First-principles data

formula & space group & case & method & result \\
\hline
copper silver chloride (Cu3AgCl4) & I-42m, #121 & (001) plane strained biaxially by -1.6% & HSEsol & calculated electronic band gap 2.1 eV \\
TiCu3 & Pmmn & -0.5% uniaxial strain along [100] & EAM (force field) & lowest q = 0 optical phonon frequency ν_opt (minus sign if imaginary) 74.10 cm⁻¹ \\
L12 ZrPt3 & - & (001) plane strained biaxially by -0.75% & HSE06 & electronic DOS in a window of about ±0.2 eV centered on the Fermi energy 0.101 states/eV per atom; elastic strain energy 2.099 meV per atom; ⟨σ_∥⟩ (tension positive) -2.830 GPa \\
Zn6TaV3O16 & Cm & - & r2SCAN+D3(BJ)-ATM & V/N 11 Å3/atom \\